[PBEsol] Co8TiLi3Si4 [Pm-3m]: E_mix (ref. TiCo2Si and LiCo2Si, both Fm-3m) = -36.61 meV per atom